Simulation summary

Within r²SCAN+rVV10, the band of the less bonded N-H stretch of hydrogen-bonded NH2 bonded to Hf and Si (one mode per cell) at the reacting site before the step N-HfCl3* + NH3 → N-HfCl2(NH2)* + HCl (earlier: HfCl4 binds at N-H and loses Cl as HCl) on NH₂/NH-terminated β-Si₃N₄(0001) (6.0 NH₂ nm⁻², 6.0 NH nm⁻²) (cell area 1.5 nm²) (remark: such values missed their lab check in r2SCAN+rVV10; rough for a hydrogen-bonded group) is found to have an anharmonic wavenumber (Morse estimate) of 3312 cm-1.